{"compound": "LiNbO3-type magnesium metasilicate", "method": "r2SCAN", "mean electron mass [electron masses]": 0.42}
{"compound": "CoNiAu2Sn4", "space_group": "C2/m", "method": "PBEsol", "energy of formation [eV per atom]": -0.24}
{"compound": "NaSbO2 (sodium antimonite)", "space_group": "P4mm", "system": "(110) biaxial strain, ε = -2%", "method": "PBEsol", "remark": "without LO-TO splitting", "top optical phonon [cm⁻¹]": 464}
{"compound": "HfZrO4 (HZO)", "space_group": "P2_1/m", "system": "(001) biaxial strain, ε = +1.6%", "method": "PBEsol", "lattice constant a [Å]": 5.236, "lattice constant b [Å]": 3.627, "lattice constant c [Å]": 7.049, "density [g/cm³]": 8.278, "mean distance to the nearest neighbour [Å]": 2.057, "shortest distance from Zr to its first shell of neighbours [Å]": 2.053}
{"compound": "InGaO3", "space_group": "R32", "system": "(11-20) biaxial strain, ε = -1%", "method": "optB88-vdW", "mean electron mass [electron masses]": 0.17}
{"compound": "PbSrTi2O6", "space_group": "Fm-3m", "method": "LDA", "energy of formation [eV per atom]": -3.14}
{"compound": "WSSe", "system": "2D form", "method": "revPBE", "remark": "without LO-TO splitting", "top optical phonon [cm⁻¹]": 404}
{"compound": "In2PSb", "space_group": "R3m", "system": "(11-20) biaxial strain, ε = +0.8%", "method": "PBEsol", "volume [Å³ per atom]": 30.2}
{"compound": "InGaS2", "space_group": "P3m1", "method": "PBE+D3(BJ)", "hole mass (harmonic mean over directions) [m_e]": 0.308}
{"compound": "CoCu2Al", "space_group": "P4mm", "method": "r2SCAN", "density of states within about 0.2 eV of the Fermi level [states/eV per atom]": 0.485, "mean Fermi velocity [10⁵ m/s]": 4.513, "spin polarisation near the Fermi level [%]": -25.13, "largest spin moment on one atom [μB]": 0.971}
{"compound": "BaCuGaH6", "space_group": "F-43m", "system": "on the lattice of BaCuAlH6", "method": "revTPSS", "density of states within about 0.2 eV of the Fermi level [states/eV per atom]": 0.115}
{"compound": "TiPtS4", "space_group": "P2/m", "method": "PET-MAD-S 1.6+D3(BJ) (machine-learned potential)", "remark": "without LO-TO splitting", "top optical phonon [cm⁻¹]": 360}
{"compound": "alpha-calcium fluoride", "system": "uniaxial strain ε = +0.75% along [110]", "method": "GW (G0W0 from PBE)", "computed band gap [eV]": 10.50, "experimental value": "unstrained CaF2 (fluorite, Fm-3m): band gap = 12.2 eV (low temperature)"}
{"compound": "NiCu", "space_group": "Fdd2", "method": "PBEsol", "net moment [μB per atom]": 0.10}
{"compound": "BaSrTi2O6 (BST50)", "space_group": "P4/mmm", "system": "at 1.5 GPa", "method": "PBE", "mean electron mass [electron masses]": 0.59}
{"compound": "WAs2O7", "space_group": "P2_1/c", "system": "(010)-plane biaxial strain: +2.4%, cell clamped out of plane", "method": "HSE06@PBE", "computed smallest direct gap [eV]": 4.309}
{"compound": "Ga2Al2SnO8", "space_group": "C2/m", "system": "(100) biaxial strain, ε = +1%", "method": "PET-OMat-S (machine-learned potential)", "volume [Å³ per atom]": 11.7}
{"compound": "SrAl2ZrO6", "space_group": "Imm2", "system": "-0.8% biaxial strain in the (001) plane", "method": "PBE", "volume [Å³ per atom]": 10.5}
{"compound": "SnGeO3", "space_group": "C2/m", "system": "(001) biaxial strain, ε = +0.75%", "method": "vdW-DF-cx", "volume [Å³ per atom]": 13.5}
{"compound": "In3P2As", "space_group": "I-4m2", "method": "PBE+D4", "elastic constant C33 [GPa]": 86.63, "elastic constant C44 [GPa]": 38.68, "Poisson's ratio (Hill average)": 0.295, "Vickers hardness (empirical estimate) [GPa]": 4.392, "longitudinal speed of sound in a polycrystal [km/s]": 4.485, "transverse speed of sound in a polycrystal [km/s]": 2.417}
{"compound": "TaNb5C2N4", "space_group": "C2/m", "system": "-0.8% biaxial strain in the (010) plane", "method": "r2SCAN", "computed band gap [eV]": 0.00}
{"compound": "SnGeSi2O8", "space_group": "Immm", "system": "[001], [100] shear strain component = +1.5%", "method": "HSE06", "computed smallest direct gap [eV]": 4.417}
{"compound": "Pb5Si6", "space_group": "C2/c", "system": "at 6 GPa", "method": "RPBE", "density of states within about 0.4 eV of the Fermi level [states/eV per atom]": 0.419}
{"compound": "K2ReF4Cl2", "space_group": "P4/mmm", "method": "SevenNet-l3i5 (machine-learned potential)", "remark": "without LO-TO splitting", "top optical phonon [cm⁻¹]": 549}